Simulation summary

We ran HSE06 on a C atom occupying an O lattice site in hexagonal La2O3 [P-3m1] (spin magnetic moments of 0 and 1 μB in charge states +4 and +3, respectively, metastable in charge state +4) (remark: one charge is never the lowest (negative U); such values missed their lab check) and found that its Franck–Condon relaxation energy in charge state +4 after a vertical transition from charge state +3 is 1.32 eV, its Huang–Rhys factor S for relaxation in charge state +4 from the geometry of charge state +3 is 41, its 1D effective phonon energy ħΩ, charge +4, +4/+3 CCD is 28 meV, its Franck–Condon relaxation energy in charge state +3 after a vertical transition from charge state +4 is 1.27 eV, its Huang–Rhys factor S for relaxation in charge state +3 from the geometry of charge state +4 is 42 and its 1D effective phonon energy ħΩ, charge +3, +4/+3 CCD is 26 meV.